Computed values

(100) BaAg2Zn2 surface [I4/mmm], film 4.7 angstroms in thickness / r2SCAN+SOC / surface energy: 0.70 J/m²
(010) La2NiTiO6 surface [P2_1/c], film 8.3 angstroms in thickness / optPBE-vdW / electron affinity: 4.54 eV
(001) Nb6Mo5Ru surface [Immm], film 20.3 angstroms in thickness / MS-PBEl (remark: doubtful: it includes the strain energy of another functional's geometry) / surface energy: 2.84 J/m²
CaCu4Al7Pb [C2], close pair / PET-OMAD-S (machine-learned potential) / interaction energy of the pair (negative for attraction): 0.061 eV
sinoite (Si2N2O), substitutional vanadium on the silicon site, 1-in-16 replacement / HSE06 (remark: doubtful: it includes the strain energy of another functional's geometry) / substitution energy: 1.42 eV
Ta3B4 [Immm], V substituting for Ta (12-fold site), 1 in 15 / MACE-MPA-0 (machine-learned potential) / substitution energy: 0.26 eV
KGeTaS5 [P-1], substitutional molybdenum on the tantalum site, 1-in-6 replacement / HSE06 (remark: doubtful: it includes the strain energy of another functional's geometry) / substitution energy: 2.45 eV
Bi2S2Te [R-3m], sheet, 1 layer / HISS+SOC / electron affinity: 5.77 eV
ThTl2F6 [P-62m], neutral interstitial thallium, 27 atoms per supercell / HSE06 / theoretical gap between filled and empty levels: 0.000 eV
(110) Heusler GdAu2In surface, film 7.3 angstroms in thickness / r2SCAN / theoretical band gap: 0.00 eV
CsAgZrF6 [P312], neutral interstitial fluorine, 27 atoms per supercell / PBEsol / net spin moment of the cell: 1 μB / largest spin moment on one atom: 0.456 μB
Mo2Zn, (10-10) slab, around 12 Å thick, {211} surface in the parent cubic setting / r2SCAN / density of states within about 0.2 eV of the Fermi level: 0.706 states/eV per atom